First-principles data

| Crystal | Case | Theory | Remark | Result |
|---|---|---|---|---|
| intralayer interstitial Ni in free-standing monolayer MoSe₂ (2H phase) | - | dielectric-dependent range-separated hybrid r2SCAN | a charge is only barely stable | most stable charge state for E_F at midgap 0.00 e; highest stable charge state 1 e; lower limit of the stable charge-state range -1 e |
| I2 adsorbed on the α-cristobalite SiO₂ (101) surface (4.9 single silanols nm⁻²) | undissociated, 0.61 molecules/nm² | r2SCAN+rVV10 | - | surface deformation energy 0.12 eV; adsorbate contribution to the deformation energy 0.00 eV; interaction energy of the deformed adsorbate and surface -0.61 eV; nonlocal dispersion component of E_ads -0.21 eV; change in zero-point energy upon adsorption 0.01 eV; largest harmonic wavenumber of the adsorbed species 208 cm⁻¹ |